gallium(III) arsenide, As<sub>Ga</sub>-Te<sub>As</sub>, 0 charge state, S = 1/2, near-C3v symmetry by r2SCAN on HSE06 geometries → total arsenic spin population 0.81 electrons, total gallium spin population 0.17 electrons, total tellurium spin population 0.02 electrons